Computed values

Compound & Symmetry & Theory & Average distance from Cr to its 6 nearest neighbors [Å] & Average distance from Mn to its 6 nearest neighbors [Å] \\
\hline
Cr2Mn3RbS8 & #12 & PBEsol & 2.364 & 2.331 \\